Computed values

* Mg(0001) coating on ZrC(001) (rock salt structure): r2SCAN+rVV10 W_sep 1.53 J/m², Wad (capped at 2γ_metal) 1.33 J/m², Young's contact angle 0 deg, interlayer distance at the interface 2.44 angstrom